Calculated properties

PBE gives SnPb3Te4 (space group P4/mmm, tetragonal) (-2.4% biaxial strain in the (001) plane) (remark: doubtful: the gap is so narrow that the bands may be inverted) an effective mass of electrons of 0.12 m_e. PBE predicts that Sn3SSeTe (space group C2, monoclinic) (C2 order with 57% unlike pairs) has a calculated density of 5.717 g cm⁻³, an average nearest-neighbor distance of 2.905 Å, a cell length a of 7.484 Å, a b-axis lattice constant of 13.13 Å, a unit cell dimension c of 7.484 Å and a lattice parameter β (conventional cell) of 110.0 deg. r2SCAN predicts that Zr2TiMoN4 (space group I-4m2) (-1% biaxial strain in the (001) plane) has a lattice strain Δd/d_0 of the (001) planes of 0.431 %. HSEsol predicts that Mg3SeTe2 (space group P3m1, trigonal) has a calculated minimum direct band gap of 2.579 eV. rev-vdW-DF2 predicts that Cd4SnSTe4 (space group R3m, rhombohedral) has an average volume per atom of 27 Å^3/atom. PBE0 gives orthorhombic PbCsBr3 a calculated band gap E_g of 4.4 eV. r2SCAN gives K3MnF6 (space group P-1) a max. atomic spin moment m_s of 3.740 μB. PBEsol gives BAlAsSb (space group R3m) an effective mass of electrons of 0.32 m_e.